When a bilayer of GaSe-type GaInS2 (S-In-Ga-S from the bottom) on HfSe2 in AbC CaaC stacking (site order bottom to top, uppercase = anion, coherently strained layers) is calculated with r2SCAN+rVV10 (remark: not checked against measurements), the energy relative to AbC AbbA stacking is 73.74 meV per unit cell, the d_int (distance between the layers' facing atomic planes) is 3.721 Å and the potential step (top vacuum minus bottom vacuum) is 424.7 mV.